Simulation summary

With DFT-LDA, we obtain for ZrTiHfSe4Te2 (Cm) (remark: doubtful: it includes the strain energy of another functional's geometry) an energy of mixing from Hf2ZrSe4Te2 and Ti2ZrSe4Te2 in the C2/m structure of 5.925 meV/atom.